* orthorhombic CuZnPt₂Mn₄ [C222, no. 21]: DFT (PBEsol) E_form -0.2 eV/atom
* Sn2PtS6 [P-3m1]: PET-OMat-S+D3(BJ) (machine-learned potential) E_form -0.5 eV/atom
* Hf7ZrC2N2 [Pmm2]: DFT (PBEsol) E_form -1.0 eV/atom
* orthorhombic AlZnMg₂ [Amm2, no. 38]: SOGGA E_form 0.0 eV/atom
* Zn4GaAlO7 [P63/mmc]: WC (remark: doubtful: it includes the strain energy of another functional's geometry) E_form -1.8 eV/atom
* tetragonal ordered La₃Ga₀.₇₅Al₀.₂₅ [P4/mmm, no. 123]: r2SCAN+SOC E_form -0.3 eV/atom
* Ti4AuC2As [P-6m2]: DFT (PBEsol) E_form -0.8 eV/atom
* cubic ZnBa₂SeO₆ [Fm3̄m, no. 225]: hybrid DFT (HSE06) E_form -1.8 eV/atom
* NbCo2Pt [P4/mmm]: SevenNet-0 (machine-learned potential) E_form -0.3 eV/atom
* monoclinic CdLi₂SiS₂Se₂ [Pc, no. 7]: DFT (PBEsol) E_form -0.9 eV/atom
* monoclinic HgAg₂Yb₃Ge₃ [Cm, no. 8]: SevenNet-l3i5 (machine-learned potential) E_form -0.5 eV/atom
* monoclinic ordered ZnAlSi₀.₅Ge₀.₅O₄F [C2, no. 5]: hybrid DFT (HSE06) E_form -2.5 eV/atom
* orthorhombic MnBa₂S₄ [Fmmm, no. 69]: DFT (PBEsol) (remark: not the ground state) E_form -1.4 eV/atom
* trigonal Al₃BN₂P₂ [P3m1, no. 156]: DFT-LDA (remark: doubtful: it includes the strain energy of another functional's geometry) E_form -0.9 eV/atom
* tetragonal InAg₄Sc₅ [P4/mmm, no. 123]: DFT (r2SCAN) E_form -0.3 eV/atom
* CuGa4MnSe8 [R3m]: hybrid DFT (HSE06) E_form -0.6 eV/atom